DFT-PBEsol run on Rh [Fm-3m], Zr migration by the vacancy mechanism, path: the lowest for long-range travel, on Rh's site, paired with a vacancy of Rh (remark: this method missed its lab check) finished: lowest eigenvalue of the saddle-point elastic dipole tensor relative to the orientation-averaged ground state (positive for lattice expansion) = -2.9 eV, second-largest eigenvalue of the migration dipole tensor P_sad − ⟨Pgs⟩, ground state averaged over its orientations, positive sign for dilation = 3.8 eV, largest eigenvalue of ΔPij = Pij(saddle) − ⟨Pij(ground state)⟩ averaged over orientations (positive for lattice expansion) = 15.1 eV